Calculated properties

formula & space group & method & energy of formation [eV/atom] \\
\hline
BaRh₂B₂ & I4/mmm & r²SCAN & -0.58 \\
Na₂SrZnBi₂ & Pmc2₁ & r²SCAN+rVV10 & -0.61 \\
Zr2Ir2In & P4/mbm & r²SCAN & -0.81 \\
Ba₃ScSb₂O₉ & P-3m1 & r²SCAN & -2.67 \\